Computed values

* H at the (3 -4 0)/(2 -11 10) Σ75 asymmetric GB (52.2°) of fcc Cu, minimum-energy arrangement found, solute density 4.17 atoms nm⁻²: PBEsol (remark: not checked against measurements; the solute changed the boundary's structure; may depend on the cell's size) average segregation energy per solute atom, referenced to the solute's most stable site in bulk Cu (negative = bound) -0.25 eV
* porous organosilica glass (SiCOH) with Me/Si = 2/3 (simulation cell: Si27C18O45H54), reaction Si-O + HF → Si-F + H-O of one molecule with one Si-O bond, at one 1.64 Å bond picked for a low transition state, with the attacked Si bonded to 3 O and 1 C, and the leaving O to 2 Si at an angle of 128° to the bond, before the molecule comes: r2SCAN+rVV10 (remark: the glass is a bond-switching model) Bader charge on the attacked Si atom 3.14 e, AIM charge on the departing oxygen atom -1.64 e
* InGaZnO4 (amorphous, quench rate = 270 K/ps), O atom (bonded to 2 In and 1 Zn; 2.85 Å from the defect) at interstitial H (charge -1; as a hydroxyl; nearest metals Zn at 2.6 Å, Zn at 2.7 Å, Zn at 2.8 Å, In at 2.9 Å and In at 3.3 Å): r2SCAN (remark: not checked against measurements; a learned potential made the glass; metals trap two of the electrons, and in HSE06 such forms are almost never as stable as charge +1; includes a lasting rearrangement of the glass; without the cell's charged background, about 0.2 eV higher per unit of positive charge; with the core hole its sign may differ) initial-state O 1s core-level shift (CLS) from the mean O binding energy in the defect-free film -0.36 eV, initial-state O 1s core-level shift (CLS) from the same atom's binding energy in the pristine structure 0.12 eV
* gaseous ZrS, name: zirconium monosulfide: ωB97M-V//ωB97X-D3(BJ) (remark: not checked against measurements; a ground state's spin is unsure; spin-contaminated) adiabatic ionization energy 6.82 eV, vertical first electron affinity 1.32 eV, adiabatic electron affinity E_ea 1.41 eV
* single gas-phase pair of neutral Na and Hf atoms, lowest-energy state found, with respect to the isolated atoms: scalar-relativistic CCSD(T) (remark: not checked against measurements; lacks spin-orbit coupling, which matters here) E_int at R = 1.5 Å 13.37 eV, E_int at R = 1.6 Å 9.361 eV, E_int at R = 1.8 Å 4.891 eV, E_int at R = 2 Å 2.715 eV, E_int at R = 2.2 Å 1.526 eV, E_int at R = 2.8 Å -0.086 eV
* reactant adduct of the vapor-phase abstraction step Nb(CH3O)5 + H → Nb(CH3O)4(HCHO) + H2, calculated as a doublet: ωB97X-D3(BJ) ΔS with respect to the free reactants at 298 K and 1 bar -66.0 J/(mol K), total Hirshfeld charge of the reactant 1 fragment -0.03 e, total spin population on the atoms of the first reactant 0.05
* Cu2O(100) model of the Cu native oxide, with 5.6 bridging OH sites per nm², tetrakis(dimethylamido)hafnium adsorbed on a full inhibitor layer of 3-hexyne (bound by hexyne + H* → C6H11*; 2.8 per nm²), A = 1.43 nm² per cell: r2SCAN+rVV10 (remark: not checked against measurements) molecular adsorption energy (negative if bound) -0.59 eV
* the reaction Co(tmeda)Cl2* + Al(CH3)2Cl* → Co(tmeda)Cl* + Al(CH3)2Cl2* on Al/Co-terminated CoAl(110), tmeda: tetramethylethylenediamine: harmonic transition-state theory on rev-vdW-DF2 (remark: this method missed its lab check on barriers; a bond is so stretched that an adsorbate may be little more than its pieces; a pose with a barely broken bond is lower; close to its periodic image, so may depend on the cell's size; only an estimate, as no saddle converged; further bonds break past the saddle) log10 of the reverse rate coefficient in s⁻¹ per surface site at 300 °C, for unit coverages of the reacting species -2.5
* reaction CCHCHCHCCH2CH2CO* + O* → CCHCHCHCCHCH2CO* + OH* on the Rh(111) surface: RPBE//rev-vdW-DF2 activation energy relative to the separately adsorbed reactants 1.32 eV
* α-cristobalite SiO2(101) with a single-silanol density of 4.9 nm⁻², band of the Si-O stretch of O bonded to Hf and Si (mixed with the Hf-O stretch of O bonded to Hf and Si; one mode per cell) at the reacting site before the step Hf-O-H* + SiCl4 → Hf-O-SiCl3* + HCl (earlier: HfCl4 binds at O-H and loses Cl as HCl, then H2O replaces the grafted group's Cl with OH, releasing HCl (three times)), in-plane cell area of 1.6 nm²: rev-vdW-DF2 (remark: such values missed their lab check in r2SCAN+rVV10) harmonic frequency 1020 cm⁻¹
* the gas-phase reaction HfCpCl3 + C6H5OH → Hf(OC6H5)Cl3 + CpH, second reactant: a molecular model of a phenolic hydroxyl; surface modeled: an oxidised carbon mask, or a resist: ωB97X-D3(BJ) distance between the Hf and C atoms of the reacting bond in the first reactant 2.47 Å, Mayer's bond order for the reacting hafnium-carbon bond in the first-listed reactant 1.82, atomic charge of Hf in the first reactant from Hirshfeld population analysis 0.56 e, length of the hydrogen–oxygen bond that reacts in the second reactant 0.96 Å, Mayer bond order in reactant 2 of the H–O bond involved in the reaction 0.96
* aqueous reaction H2O + H6O5Si3 (SMILES O[Si]1(O)O[SiH2]O[SiH2]O1) → Si(OH)3(OSiH2OSiH2OH), 1 M undissociated species in pure water, implicit solvent only: r2SCAN-D4/SMD//B3LYP-D4 (remark: checked against only a few measurements) free-energy change ΔG from reactants to products at 25 °C 8.9 kJ mol⁻¹